First-principles data

LaFeIrAsP (space group C222) by DFT-HSE06 (remark: without LO-TO splitting) -> ω_max(Γ) 438 cm⁻¹
Na2UO4 (space group Pbam), +1.5% shear strain between [010] and [100] by DFT-r2SCAN (remark: without LO-TO splitting) -> ω_max(Γ) 761 cm⁻¹
VCu2Ge (space group I4/mmm) by PET-OMat-S (machine-learned potential) (remark: without LO-TO splitting) -> ω_max(Γ) 260 cm⁻¹
B2 ScCu by DFT-r2SCAN (remark: without LO-TO splitting) -> ω_max(Γ) 191 cm⁻¹
Pt7Si (space group Fm-3m) by PET-OMAD-S (machine-learned potential) (remark: without LO-TO splitting) -> ω_max(Γ) 209 cm⁻¹
magnesium thallium aluminum telluride MgTlAlTe₄ (space group I4̄) by DFT-PBEsol (remark: without LO-TO splitting) -> ω_max(Γ) 320 cm⁻¹
WMoCo (space group Imm2) by DFT-r2SCAN (remark: without LO-TO splitting) -> ω_max(Γ) 214 cm⁻¹
Sc₄As₂SbSe (space group P2/m) by PET-OMat-S (machine-learned potential) (remark: without LO-TO splitting) -> ω_max(Γ) 260 cm⁻¹
Ag-In-Sn compound Ag₈InSn₂ (space group C2/m) by DFT-r2SCAN (remark: without LO-TO splitting) -> ω_max(Γ) 136 cm⁻¹
calcium magnesium silicide Ca₃MgSi₆ (space group Pm) by MACE-MPA-0 (machine-learned potential) (remark: doubtful: it relaxed to a cell whose proportions differ from the given one's by over 8%; without LO-TO splitting) -> ω_max(Γ) 409 cm⁻¹
Sr-Cd-Ga-Sn compound Sr₂Cd₃GaSn₄ (space group P4̄m2) by PET-MAD-S 1.6 (machine-learned potential) (remark: without LO-TO splitting) -> ω_max(Γ) 174 cm⁻¹
Ca-Mg-Pt compound CaMgPt₄ (space group F4̄3m) by SevenNet-0 (machine-learned potential) (remark: without LO-TO splitting) -> ω_max(Γ) 239 cm⁻¹
magnesium zirconium nitride MgZr₃N (space group Pm3̄m) by vdW-DF-cx (remark: without LO-TO splitting) -> ω_max(Γ) 543 cm⁻¹
Ta-Ni compound TaNi₄ (space group R3̄m) by PET-OMat-S (machine-learned potential) (remark: without LO-TO splitting) -> ω_max(Γ) 276 cm⁻¹
hafnium zirconium sulfide Hf₅ZrS₂ (space group C2) by SevenNet-0 (machine-learned potential) (remark: without LO-TO splitting) -> ω_max(Γ) 331 cm⁻¹
HfMnRhNi (space group F-43m) by PET-OMat-S (machine-learned potential) (remark: without LO-TO splitting) -> ω_max(Γ) 192 cm⁻¹